| compound | theory | work of interfacial separation [J/m^2] | shortest nearest-neighbor distance across the interface [Å] | dipole potential step across the interface [eV] |
|---|---|---|---|---|
| TiO2 (110) (P42/mnm) with a ZrSiO4 (100) (I41/amd) overlayer | r2SCAN+rVV10 | 0.69 | 2.10 | -0.56 |